Simulation summary

Compound & Method & Remark & Result \\
\hline
ligand-elimination step Ir(CH2CHCHCH2)* + O* → Ir* + CH2CHCH(CH2)O* on Ir(111) & harmonic transition-state theory on optB88-vdW//rev-vdW-DF2 & the same calculation in rev-vdW-DF2 missed its lab check on barriers; the saddle is only one stage's, and another may be higher; a much lower path may exist; DFT didn't follow the whole path & common logarithm of the rate constant of the forward reaction in s⁻¹ per site, at 200 °C and unit coverages -6.9; common logarithm of the rate constant of the forward reaction in s⁻¹ per site, at 300 °C and unit coverages -3.5; common logarithm of the rate constant of the forward reaction in s⁻¹ per site, at 400 °C and unit coverages -1.2; log10(k_rev/s⁻¹) at 300 °C, per site at unit coverages 5.7 \\
reaction Ni(cyclo[CCHCHCHCH])(NO)* → Ni(NO)* + cyclo[CCHCHCHCH]* on Ni-terminated δ-Ni2Si(100) (axes b < a < c) & harmonic transition-state theory on RPBE//rev-vdW-DF2 & - & log10 of the forward rate constant in s⁻¹ at 200 °C 7.0; log10 of the forward rate constant in s⁻¹ at 300 °C 8.0; log10 of the forward rate constant in s⁻¹ at 400 °C 8.8; log10(k_rev/s⁻¹) at 300 °C, per site at unit coverages 6.8 \\
reaction Al(CH3CH(CH2)CH3)(N(CH3)2)* → Al(N(CH3)2)* + CH3CH(CH2)CH3* on Al/Sc-terminated Al3Sc(111) & harmonic transition-state theory on optB88-vdW//rev-vdW-DF2 & the same calculation in rev-vdW-DF2 missed its lab check on barriers; the barrier may be too low, as DFT didn't follow the whole path & log10 of the forward rate constant in s⁻¹ at 200 °C -2.4; log10 of the forward rate constant in s⁻¹ at 300 °C 0.2; log10 of the forward rate constant in s⁻¹ at 400 °C 2.1; log10(k_rev/s⁻¹) at 300 °C, per site at unit coverages 5.5 \\
dissociation of adsorbed SiH3CH3 into adsorbed CH3 and SiH3 on the Si-terminated C54 TiSi2(111) surface & harmonic transition-state theory on rev-vdW-DF2 & this method missed its lab check on barriers & log10 of the forward rate constant in s⁻¹ at 200 °C 3.4; log10 of the forward rate constant in s⁻¹ at 300 °C 4.8; log10 of the forward rate constant in s⁻¹ at 400 °C 5.8; log10(k_rev/s⁻¹) at 300 °C, per site at unit coverages 6.1; log10 of the reactive sticking coefficient at 300 °C -7.4 \\
MoO(CH3)Cl2(a) → MoO(CH3)Cl(a) + Cl(a) on the Mo(110) facet & harmonic transition-state theory on rev-vdW-DF2 & this method missed its lab check on barriers; a bond is so stretched that an adsorbate may be little more than its pieces & log10 of the forward rate constant in s⁻¹ at 200 °C 10.8; log10 of the forward rate constant in s⁻¹ at 300 °C 11.1; log10 of the forward rate constant in s⁻¹ at 400 °C 11.3 \\
elementary step SiH2F2* → SiH2F* + F* at the Ni/Si-terminated (111) surface of NiSi & harmonic transition-state theory on rev-vdW-DF2 & this method missed its lab check on barriers & log10 of the forward rate constant in s⁻¹ at 200 °C 5.2; log10 of the forward rate constant in s⁻¹ at 300 °C 6.3; log10 of the forward rate constant in s⁻¹ at 400 °C 7.1; log10(k_rev/s⁻¹) at 300 °C, per site at unit coverages -1.6; log10 of the reactive sticking coefficient at 300 °C -6.7 \\
Ta(CH3O)5* + H* → Ta(CH3O)4* + CH3OH* on Al-terminated Al3Ta(110) & harmonic transition-state theory on r2SCAN+rVV10//rev-vdW-DF2 & the same calculation in rev-vdW-DF2 missed its lab check on barriers & common logarithm of the rate constant of the forward reaction in s⁻¹ per site, at 200 °C and unit coverages -5.6; common logarithm of the rate constant of the forward reaction in s⁻¹ per site, at 300 °C and unit coverages -2.3; common logarithm of the rate constant of the forward reaction in s⁻¹ per site, at 400 °C and unit coverages 0.0; log10(k_rev/s⁻¹) at 300 °C, per site at unit coverages 5.2 \\
*Al(C2H5)3Cl → *Al(C2H5)3 + *Cl on theta-CuAl2(001) (Al-terminated) & harmonic transition-state theory on RPBE//rev-vdW-DF2 & the saddle is mainly another motion than the bond's breaking & log10 of the forward rate constant in s⁻¹ at 200 °C 5.8; log10 of the forward rate constant in s⁻¹ at 300 °C 7.0; log10 of the forward rate constant in s⁻¹ at 400 °C 7.8; log10(k_rev/s⁻¹) at 300 °C, per site at unit coverages 7.5 \\